Simulation summary

At the r2SCAN+rVV10 level, the ligand transfer F* + SiCl3(CH3) → Cl* + SiFCl2(CH3), which hands Cl to a top Al atom (originally bonded to 4 F and 2 O) on amorphous AlOF model (1.39 nm² cell) (remark: one site of one small amorphous model; the starting site has a lower form) shows a Bader charge on the reacting Al atom in the transition state of 2.62 e, a Bader charge on the reacting F atom in the transition state of -0.90 e, a Bader charge on the reacting Si atom in the transition state of 2.98 e and a Bader charge on the reacting Cl atom in the transition state of -0.78 e.